We ran DFT (PBEsol) on LaCd$_{2}$ (P6/mmm, hexagonal) and found that its volume is 25.3 Å³/atom.

When Cr3Si-type V$_{3}$Pt(110) is calculated with r2SCAN meta-GGA, the work function is 3.98 eV.

We ran r2SCAN meta-GGA on CuCd$_{2}$InSe$_{4}$(102) (I$\bar{4}$2m, tetragonal) and found that its surface energy is 0.41 J/m2.

We ran HSE06 hybrid DFT on Ba$_{2}$Ta$_{2}$O$_{7}$ (Cmcm, orthorhombic) and found that its free path beyond which half of the heat is carried at 300 K by the Boltzmann equation in HSE06 is 6.5 nm, its mean lattice thermal conductivity with one isotope of each element at 300 K by the Boltzmann equation in HSE06 is 3.35 W/(m K) and its share of the heat-carrying phonons' scattering that is by four-phonon collisions at 300 K by the Boltzmann equation in HSE06 is 7.7 %.

When Al$_{2}$Ge$_{2}$O$_{7}$ (C2/c, monoclinic) is calculated with r2SCAN0, the energy of formation is -2.53 eV/atom.

We ran r2SCAN meta-GGA on LuPdGa (Pnma, orthorhombic) and found that its energy of formation is -0.92 eV/atom.

We ran HSE06 hybrid DFT on SrBiSe2F (Pmn21) and found that its calculated least direct gap is 1.03 eV.

When NaSrHfTaO$_{6}$ (Pc, monoclinic) is calculated with r2SCAN meta-GGA, the calculated band gap is 3.88 eV.

When Ca$_{2}$PtO$_{4}$(110) (Pbam, orthorhombic) is calculated with r2SCAN meta-GGA (remark: may be polar), the surface energy is 1.61 J/m2.

We ran r2SCAN meta-GGA on V$_{2}$Sb$_{24}$O$_{41}$(110) (P222, orthorhombic) (remark: perhaps lowered by a distortion) and found that its surface energy is 0.36 J/m2.

When CaIn (I4/mmm, tetragonal) is calculated with isotropic Eliashberg theory in r2SCAN, the superconducting temperature by isotropic Eliashberg theory is 0.0 K.

We ran r2SCAN+rVV10 on PdGe$_{2}$ (Pnnm, orthorhombic) (wavelength: 380, thickness: 10) and found that its yellowness b* is -4, its chroma C* is 4, its share of sunlight that a flat surface absorbs is 42 %, its transmittance of daylight through a film 10 nm thick is 18 %, its width of the hyperbolic range of photon energy is 0.00 eV and its contrast of the reflectance between polarisations at 380 nm is 9 points.

When LaIn5 (P4/mmm) is calculated with r2SCAN meta-GGA, the energy of formation is -0.36 eV/atom.

We ran r2SCAN meta-GGA on CaWN3 (C2/m) and found that its net moment is 0.00 μB/atom.

We ran DFT-LDA on DyMgAl (P$\bar{6}$2m, hexagonal) and found that its reflectance at 58.4 nm by TDDFT is 0.20 %, its reflectance at 30.4 nm by TDDFT is 0.58 %, its depth of absorption at 58.4 nm by TDDFT is 410.0 nm and its depth of absorption at 30.4 nm by TDDFT is 28.4 nm.

When TaVCo$_{4}$ (F$\bar{4}$3m, cubic) is calculated with r2SCAN meta-GGA, the largest atomic moment is 1.50 μB, the magnetisation is 1.08 T, the size of the spin polarisation at Fermi level is 0.00 % and the lead of parallel spins over the best other order is 54 meV per magnetic atom.

Measurements on TeO2 (amorphous) find an optical gap of 3.79 eV (bulk glass). When TeO2 (P212121) is calculated with r2SCAN+rVV10, the calculated band gap is 3.48 eV.

We ran r2SCAN+rVV10 on Ag2CuTaTe4 (P-42m) and found that its volume is 29.7 Å³/atom.

We ran GW (G₀W₀@r2SCAN) on BiRhTe (P2$_{1}$3, cubic) (start: r²SCAN) and found that its calculated band gap is 0.63 eV.

We ran r2SCAN meta-GGA on Ti5Mo3 (Pmm2) and found that its volume is 16.4 Å³/atom.

We ran r2SCAN+rVV10 on Bi$_{2}$ScS$_{4}$Cl (C2/m, monoclinic) and found that its shear modulus is 30 GPa and its Young's modulus is 75 GPa.

We ran HSE06 hybrid DFT on Bi$_{2}$Sb$_{2}$Te$_{3}$Se$_{3}$ (R3m, rhombohedral) and found that its calculated band gap is 0.54 eV.

We ran r2SCAN meta-GGA on ScFeCo2 (R-3m) and found that its density is 6.68 g/cm³, its energy above competing phases is 41 meV/atom, its cohesive energy is 4.76 eV/atom and its states at Fermi level is 0.66 per eV per atom.

When TiMoN$_{2}$(10$\bar{1}$0) (P6$_{3}$/mmc, hexagonal) is calculated with r2SCAN meta-GGA, the surface energy is 2.10 J/m2.

We ran HSE06 hybrid DFT on SbCl$_{5}$ (P6$_{3}$/mmc, hexagonal) and found that its calculated least direct gap is 2.64 eV.

When BaZnIn (Pnma, orthorhombic) is calculated with r2SCAN meta-GGA, the density is 6.06 g/cm³, the energy above competing phases is 45 meV/atom, the cohesive energy is 2.39 eV/atom and the states at Fermi level is 0.77 per eV per atom.

We ran Boltzmann equation in PET-MAD, on a structure that the potential relaxed and DFT didn't on MgZn$_{2}$Te$_{3}$ (Cc, monoclinic) (temperature: 300) and found that its share of the heat-carrying phonons' scattering that is by four-phonon collisions at 300 K by the Boltzmann equation in a learned potential is 22.0 %, its free path beyond which half of the heat is carried at 300 K by the Boltzmann equation in a learned potential is 411.7 nm, its lattice thermal conductivity along a at 300 K by the Boltzmann equation in a learned potential is 16.09 W/(m K), its lattice thermal conductivity along b at 300 K by the Boltzmann equation in a learned potential is 13.13 W/(m K) and its lattice thermal conductivity along c at 300 K by the Boltzmann equation in a learned potential is 16.58 W/(m K).

When LiCaAl$_{3}$N$_{4}$ (I4$_{1}$/a, tetragonal) is calculated with HSE06 hybrid DFT, the net moment is 0.00 μB/atom.

When Tb$_{2}$RuPt (P4/mmm, tetragonal) is calculated with r2SCAN+rVV10 (remark: 4f levels left out), the calculated band gap is 0.00 eV.

We ran r2SCAN+rVV10 on Y$_{5}$Bi$_{4}$Te (I4/m, tetragonal) and found that its bulk modulus is 62 GPa.

We ran r2SCAN meta-GGA on Sc$_{6}$TeO$_{12}$ (R$\bar{3}$, rhombohedral) and found that its volume is 11.4 Å³/atom.

We ran G₀W₀@r2SCAN, with spin-orbit coupling where it matters, averaged at 300 K, over all directions on Sr$_{2}$Ti$_{3}$O$_{8}$ (Cmmm, orthorhombic) and found that its mean electron mass by G0W0 is 0.94 mₑ.